Calculated properties

With GGA-PBEsol, we obtain for W6NiGa in Pm-3 a reflectance (589 nm) of 59.55 %, a n at 589 nm of 3.837 and a n at 193 nm of 2.078.

Calculations on SrHfP2O8 in P-3 with MGGAC yield a CBM effective mass of 0.74 m₀.

Calculations on MgLaIrGe2 in I-4m2 (+1.2% uniaxial strain along [001]) with PET-MAD-S 1.6 (machine-learned potential) yield an E$_{strain}$ of 0.506 meV per atom and a uniaxial normal stress (compression negative) of 0.720 GPa.

Calculations on SrMnCl4 in P2/m (cell parameters taken from CaMnCl4) with MGGAC yield a net magnetization of 0.83 μB per atom.